First-principles data

MgCd3SnSiO8 (space group R3m) | r²SCAN | atomic volume 12 Å³ per atom
monoclinic O₇Sc₂SiTi (space group No. 8) | r²SCAN | atomic volume 12 Å³ per atom